Simulation summary

compound  case  theory  remark  log10 of the reaction probability per collision from the gas (300 °C, if the layer doesn't block it)
SiH(CH$_3$)$_3$(ads) → SiH(CH$_3$)$_2$(ads) + CH$_3$(ads) on Ru(0001) at an acac precoverage of 2.5 nm⁻²  1.59 nm² cell, acac: acetylacetonate  harmonic transition-state theory on r2SCAN+rVV10//rev-vdW-DF2  the same calculation in rev-vdW-DF2 missed its lab check on clean surfaces' barriers; the saddle has no imaginary mode on a rigid slab; any barrier to entering the layer is left out; DFT didn't follow the whole path; an earlier saddle may be higher; may be too fast, as any rise to the separated fragments isn't counted  -6.4
reaction Mo(PhMe)2* → Mo(PhMe)* + PhMe* on Mo(110) precovered with 9.1 NH per nm²  surface cell area 1.75 nm²  harmonic transition-state theory on optB88-vdW//rev-vdW-DF2  the same calculation in rev-vdW-DF2 missed its lab check on clean surfaces' barriers; the layer has a lower arrangement that the search missed; the path may rise further; any barrier to entering the layer is left out; only an estimate, as no saddle converged; may be too fast, as any rise to the separated fragments isn't counted  -3.8
dissociation of adsorbed CH$_3$CHCH$_2$ into adsorbed CH$_2$CHCH$_2$ and H on CO-precovered Ir(211) (7.3 CO per nm²)  surface cell area 1.09 nm²  harmonic transition-state theory on r2SCAN+rVV10//rev-vdW-DF2  the same calculation in rev-vdW-DF2 missed its lab check on clean surfaces' barriers; the layer has a lower arrangement that the search missed; the barrier may be too high, as the path starts above the reactants' lowest state; the layer rearranges into a higher form than its reference, and a lower one may exist; any barrier to entering the layer is left out  0.0